When the reaction Rh(CH2CHCHCH2)(Cp)* + H* → Rh(CH2CHCHCH2)* + CpH* on Rh(111) precovered with 12.7 H per nm² (periodic surface cell of 1.57 square nanometres) is calculated with optB88-vdW//rev-vdW-DF2 (remark: the same calculation in rev-vdW-DF2 missed its lab check on clean surfaces' barriers; an adsorbate's ring lies on the surface, and has nearly left its metal; an adsorbed state may be short-lived; the barrier may be too low, as DFT didn't follow the whole path), the reaction barrier referenced to the separately adsorbed reactants is 0.74 eV.

We ran rev-vdW-DF2 on the band of the O-H stretch of OH bonded to Si (one mode per cell) at the reacting site before the step O-SiMe3* + ZrCl4 → O-ZrCl3* + SiMe3Cl (earlier: SiMe3(NMe2) binds at O-H and loses NMe2 as HNMe2) on (101) surface of α-cristobalite SiO2 with 4.9 Q³ silanols/nm² (slab model with a cell area of 1.6 nm²) (remark: such values missed their lab check in r2SCAN+rVV10) and found that its harmonic frequency ω is 3653 cm^-1.

We ran r2SCAN+rVV10 on one Re atom on a free-standing 1H-MoTe2 sheet with an O impurity on one Te site of the upper surface (landing site for approach from below) and found that its Re Bader charge is 0.15 e, its local magnetic moment on the Re atom from Hirshfeld partitioning is 0.52 μB, its total magnetisation is 1 μB, its shortest Re–Mo distance d_min is 2.19 angstrom and its shortest Re–Te distance d_min is 2.55 angstrom.

We ran HSE06 on r2SCAN geometries on a Ga atom (bonded to 4 O at 1.80 to 1.86 Å) in amorphous oxide of In and Ga in the atomic ratio 1:5 (pristine, quenched model 5) (remark: such values missed their lab check; a learned potential made the glass) and found that its gallium-71 quadrupolar coupling C_Q is 11.2 MHz.

We ran r2SCAN+rVV10 on a free-standing (112) film of 8 cation layers cut from tetragonal (P42/nmc) ZrO2 (indexed on a 3.6 × 3.6 × 5.2 Å cell, with 1 × (O replaced by NH) on each face per 37 Å² cell) (remark: not checked against measurements; sensitive to the arrangement of H; the k-mesh can miss a band edge) and found that its depth of the conduction band minimum below the vacuum level, averaged over both faces is 1.95 eV and its calculated band gap (counting any surface states) is 4.0 eV.

We ran r²SCAN on the Ti-Sr pair (Ti_{Hf}–Sr_{Hf}) in HfZrO4 (space group Pc) (defect with net charge -2 in the polar orthorhombic polymorph, (001) planes occupied alternately by hafnium and zirconium) (remark: such values missed their lab check) and found that its O 1s E_B(defective) − E_B(pristine) in the initial-state picture for an atom 1.0 Å from the defect centre is -0.04 eV, its O 1s E_B(defective) − E_B(pristine) in the initial-state picture for an atom 2.3 Å from the defect centre is -0.63 eV, its initial-state O 1s BE shift vs. pristine bulk (one atom at 2.5 Å from the defect center, lower-valued of 2 distinct environments there) is -0.23 eV, its initial-state O 1s core-level binding energy shift relative to the pristine crystal for an atom 2.5 Å from the defect center (higher value of 2 inequivalent site types at that distance) is -0.04 eV, its O 1s E_B(defective) − E_B(pristine) in the initial-state picture for an atom 2.6 Å from the defect centre is -0.83 eV and its O 1s E_B(defective) − E_B(pristine) in the initial-state picture for an atom 2.8 Å from the defect centre is -0.64 eV.

When the Ti-Cl pair (Ti_{Si}–Cl_{C}) in 4H-SiC (4H polytype, charge +2, spin 1/2, on the quasi-cubic site of C and the quasi-cubic site of Si, about Cs symmetry, nucleus: C with 3 Si at 1.82 to 1.85 Å and 1 Ti at 2.03 Å, 2.03 Å from the atom with the most spin, mean of 2 alike) is calculated with HSE, the ¹³C Fermi contact term a is -8.24 MHz, the axial component b of the carbon-13 hyperfine tensor (A∥ = a + 2b) is 2.56 MHz, the spin density integrated over the atom's Voronoi cell is 0.027 electrons, the integrated s spin density inside the atomic PAW sphere is -0.001 electrons and the site-projected net spin of p character (PAW sphere) is 0.004 electrons.

When O substituting for S near the interface of amorphous HfO2 on single-layer MoS2 (2.1 Å from interface 1 on the monolayer MoS2 side, 3-fold Mo-coordinated site) is calculated with HSE06+D3(BJ) (remark: one site in one model; shallow levels aren't counted), the stable charge state q for all Fermi levels in the gap of the MoS2 monolayer is 0.00 e.

We ran HISS on N on the O site (N_{O}) in ferroelectric orthorhombic HfO2 (O site, CN = 3 (Hf), d_avg = 2.10 Å, M = 1 μB (q = +4), 0 μB (q = +3)) (remark: it has rearranged away from the named sites; one charge is never the lowest (negative U)) and found that its mass-weighted displacement ΔQ between charge states +4 and +3 is 2.97 amu^½ Å and its peak atomic displacement for the +4/+3 charge-state pair is 0.18 angstrom.

We ran DD-r2SCAN on C on the O site (C_{O}) in cubic In2O3 (M_tot = 1 μ_B at q = +3, M_tot = 0 μ_B at q = +2) (remark: it has rearranged away from the named sites; a lower state was found; one charge is never the lowest (negative U)) and found that its ε(3+/2+) − E_v is 2.05 eV and its E_c − ε(3+/2+) is 1.47 eV.

When Ni(iPr-dad)2 adsorbed on Al-terminated NiAl(100) (iPr-dad: 1,4-diisopropyl-1,4-diazabutadiene) is calculated with RPBE//rev-vdW-DF2 (remark: the same calculation in rev-vdW-DF2 missed its lab check), the adsorption energy E_ads (negative = bound) is 0.00 eV and the reaction energy to form it from solid nickel and gaseous CH4, NH3 and H2 is 19.50 eV.

We ran DFT-LDA on Y/W-codoped ZrO2 in the antipolar Pbca phase, 12.5 cation% Y and 6.25 cation% W (σ = 0, single SQS configuration, Zr26Y4W2O64) (remark: not checked against measurements) and found that its energy above the polar orthorhombic phase (Pca2_1) is -8.9 meV per formula unit.